Formula  Case  Method  Remark  Result
SiO2(101) surface (α-cristobalite) bearing 4.9 OH/nm² as single silanols  reaction O-Hf(NEtMe)3* + H2Se → O-Hf(NEtMe)2(SeH)* + HNEtMe (co-reactant's ligand exchange; following O-H* + Hf(NEtMe)4 → O-Hf(NEtMe)3* + HNEtMe; the grafted Hf is bonded to one O and one OH of the surface), 1.63 nm² surface cell  rev-vdW-DF2//r²SCAN+rVV10  r2SCAN+rVV10 missed its lab check on barriers; a lower path may exist; other bonds change too  barrier for the back reaction of the adsorbed products 0.66 eV
stepped (0001) surface of 4H-SiC (bilayer step height), all other surface sites capped by H  reaction BH2* → BH* + H* (decomposition of an adsorbed fragment; the group's H moves to a surface C atom that is two bonds from its site) at two neighbouring atoms of a step's edge (C-BH2 and bare C), 2.62 nm² surface cell  RPBE//r²SCAN+rVV10  r2SCAN+rVV10 missed its lab check on barriers; other bonds change too  reverse activation energy 1.42 eV
an O vacancy near the interface of amorphous HfO2 on amorphous InGaZnO4  0.1 Å into the amorphous InGaZnO4 from interface 2, total charge +1, reaction: H in the O vacancy → the vacancy + H on a nearby anion  HISS  one path at one site in one model; the products have a lower arrangement; not checked against measurements  reverse activation energy 0.42 eV; reaction energy 1.01 eV
otherwise H-covered Si(110)  reaction GeH3* + H* → GeH2* + H2(g) (elimination from an adsorbed fragment; the group's H leaves with the other site's H) at two bonded surface atoms (Si-GeH3 and Si-H), 1.25 nm² cell  HSE06-D3(BJ)//r²SCAN+rVV10  not checked against measurements; may be too high, as the path was followed without spin; the path's product lies well above the lowest  barrier for the back reaction of the adsorbed products 0.07 eV
As dangling bond backed by one As atom, one Ga atom and one In atom near the Al2O3 interface with the As-terminated (001) face of In0.5Ga0.5As  1.4 Å into the In0.5Ga0.5As from interface 2, the lower As-terminated (001) face of In0.5Ga0.5As against Al2O3, total charge 0, reaction: As• + NH3 → As-NH2 + H  RPBE  one path at one site in one model; the bonds that change differ from those named; the released atom ends up bonded, not free; the products have a lower arrangement; not checked against measurements  reverse activation energy 0.48 eV; reaction energy 0.40 eV
a regular O atom near the interface of amorphous HfO2 on amorphous InGaZn4O7  6.7 Å into the amorphous InGaZn4O7 from interface 1, total charge +1, reaction: O-H → H on another O, sought towards the channel's middle  r2SCAN  one path at one site in one model; not checked against measurements  reverse activation energy 0.22 eV
Si DB with Si_2O backbonding near the SiO2/Si(001) interface  1.2 Å into the Si from interface 1, total charge 0, reaction: Si• + H2S → Si-SH + H  HISS  one path at one site in one model; the bonds that change differ from those named; the released atom ends up bonded, not free; not checked against measurements  reverse activation energy 1.29 eV
Ge(110)-H surface  reaction SnH4(g) + H* → SnH3* + H2(g) (exchange with a surface group; the two bonds swap partners) at a surface Ge atom, 1.36 nm² surface cell  rev-vdW-DF2//r²SCAN+rVV10  not checked against measurements; other bonds change too; the product isn't quite the equation's  barrier for the back reaction of the adsorbed products 1.26 eV